compound	space group	functional	result
HfPd9Cu2	P4/mmm	r2SCAN meta-GGA	bulk modulus 179 GPa
La3RhSe2	I4/mmm	r²SCAN+rVV10	permittivity at 633 nm (ε1) 3.6; permittivity at 633 nm (ε2) 5.0
Y4Pt	I4/m, no. 87	r2SCAN meta-GGA	plasma frequency 2.40 eV; rms Fermi velocity 3.35 ×10⁵ m/s; resistivity times mean free path 30.5 ×10⁻¹⁶ Ω m²; lowest plasma frequency 1.76 eV; highest plasma frequency 3.32 eV; resistivity times mean free path along best axis 17.7 ×10⁻¹⁶ Ω m²
RbLiBeTe2	I-4m2	r²SCAN+rVV10	volume 26.9 Å³ per atom
TmPaN2Se	I4mm	r2SCAN meta-GGA	formation energy -2.06 eV per atom
Y2ZrSi2	P4/mbm, no. 127	r2SCAN meta-GGA	field gradient Vzz (Si) 2.57 ×10²¹ V/m²; field gradient's asymmetry (Si) 0.44
Ba2Zn3Ge5	Ibam, no. 72	r2SCAN meta-GGA	permittivity at 633 nm (ε1) 2.9; permittivity at 633 nm (ε2) 19
BaCuAl2	Cmcm, no. 63	r2SCAN meta-GGA	shear modulus 32.2 GPa; Young's modulus 79.4 GPa; Poisson ratio 0.23; density 4.45 g/cm³; hydrostatic bulk modulus 48.8 GPa; universal anisotropy index 0.65
C9H6Cu3O9	P2_1/m, no. 11	r²SCAN+rVV10	formation energy -0.66 eV per atom
Pd20Sb7	R-3, no. 148	r2SCAN meta-GGA	reflectance (450 nm) 45 %; reflectance (550 nm) 53 %; reflectance (633 nm) 56 %; reflectance (650 nm) 56 %
K2NaCaBr5	Cmc21	r²SCAN+rVV10 shifted to the HSE06 gap	onset of direct absorption at 1 per μm 5.51 eV; calculated onset above band gap 0.07 eV; onset of direct absorption at 10 per μm 6.31 eV; direct absorption at 589 nm 0.00 per μm; efficiency of an ideal solar cell 0.5 μm thick by direct absorption 0.0 %
C8H10O4	P-1	r²SCAN+rVV10	nearest neighbours (C–H) 1.09 Å; nearest neighbours (C–O) 1.22 Å